Calculated properties

crystal, space group, case, method, remark, result
Gd-doped antipolar orthorhombic Pbca Hf0.5Zr0.5O2 with 6.25% Gd on the cation sites and 1.56% charge-compensating O vacancies on the O sites, -, "on a (001) polar-phase template at +2% epitaxial strain, in its own energetically favored orientation, one Hf15Zr15Gd2O63 quasirandom configuration", r²SCAN+rVV10, -, average QTAIM atomic charge of Gd 2.20 e; average QTAIM atomic charge of Hf 2.73 e; average QTAIM atomic charge of Zr 2.68 e; average QTAIM atomic charge of O -1.36 e
reaction AlH3(N(CH3)3)* → AlH3* + N(CH3)3* on Al-terminated γ-TiAl(110) precovered with 7.3 Br per nm², -, periodic surface cell of 1.37 square nanometres, harmonic transition-state theory on optB88-vdW//rev-vdW-DF2, "the same calculation in rev-vdW-DF2 missed its lab check on clean surfaces' barriers; the surface itself rearranges; the layer rearranges into a lower form than its reference; an adsorbed state may be short-lived; it may split as it lands; the layer has a lower arrangement that the search missed; the barrier may be too high, as the path starts above the reactants' lowest state; the saddle has no imaginary mode on a rigid slab; counts from the reactant's rearranged layer; the top may be too high, as its layer is in a higher form than the reactant's; may include a further rebuilding of the surface; may be too fast, as any rise to the separated fragments isn't counted", base-10 logarithm of the forward reaction rate constant in s⁻¹ at 200 °C 0.8; base-10 logarithm of the forward reaction rate constant in s⁻¹ at 300 °C 3.0; base-10 logarithm of the forward reaction rate constant in s⁻¹ at 400 °C 4.5
monoclinic zirconium oxide, -, "ruthenium-on-zirconium substitution (Ru_Zr), charge -3, spin 1/2, about C1 symmetry, nucleus: Zr with 7 O at 1.98 to 2.30 Å, 3.65 Å from the atom with the most spin", r²SCAN on HSE06 geometries, hardly checked against measurements for such a metal; this charge is never the stable one; the isotropic part lacks core polarization; in a test radical the isotropic part was over 25% off the all-electron value, ⁹¹Zr dipolar hyperfine term T (A∥ = a_iso + 2T) -0.50 MHz
AlN(0001) surface with three F atoms per four surface Al atoms, -, "surface F atom (bonded to Al, and to Al of the adsorbate; 0.1 Å below the adsorbate-free surface's top heavy atom; one of 2 alike) beside intact adsorbed AlCl3, coverage 1.00 × 10¹⁴ cm⁻²", r²SCAN+rVV10, "the slab has an unscreened polarization field; partly dissociated, with a bond stretched by over 18%; at best metastable, as a reacted form is lower; a bond of the surface opens", F–Al bond length 1.78 Å; F(surface)-Al(adsorbate) bond distance 1.76 Å
bare MgO(100), -, "band of the rock of CH3 bonded to Mg and Si (mixed with the rock of CH3 bonded to Si; the higher in wavenumber of 2 such; one mode per cell) at the reacting site after the step SiMe3(NMe2) → SiMe3* + NMe2*, 1.4 nm² cell", r²SCAN+rVV10, the product may have lower forms, weight of the assigned motion in the band 48 %
reaction H2* → 2 H* on Al-terminated RuAl(100) precovered with 7.4 CH3 per nm², -, periodic surface cell of 1.07 square nanometres, harmonic transition-state theory on RPBE//rev-vdW-DF2, "a stray imaginary mode, so a lower structure may lie near", base-10 logarithm of the forward reaction rate constant in s⁻¹ at 200 °C -3.5; base-10 logarithm of the forward reaction rate constant in s⁻¹ at 300 °C -1.3; base-10 logarithm of the forward reaction rate constant in s⁻¹ at 400 °C 0.2
cubic Sc2O3, Ia-3, "interstitial H, in the lowest form on its migration path", r²SCAN, a rival form or path lies close; not checked against measurements, "relaxation volume in charge state -1 with the Fermi level at the valence band maximum 3.6 Å3; relaxation volume for q = -1, EF at the CBM 2.2 Å3"
Ge4Se3S, P-1, "Ru on Ge's site, an ordered alloy, on the 2i site with 1 S + 2 Se neighbours at a mean 2.53 Å", r²SCAN+rVV10 with HSE06 band edges, a charge may not be stable, "zero-phonon line energy E_ZPL for capture of a hole by the defect with charge -1 0.96 eV; dFC (hole capture, initial charge state -1) 0.36 eV; mean phonon energy of the q → q + 1 hole-capture transition with q = -1 17 meV; lower limit of the Huang-Rhys parameter for hole capture at q = -1 21.8; crossing-point barrier for nonradiative multiphonon hole capture by the center in charge state -1 0.25 eV; full width at half maximum of the emission band at 300 K for hole capture at charge -1 0.33 eV"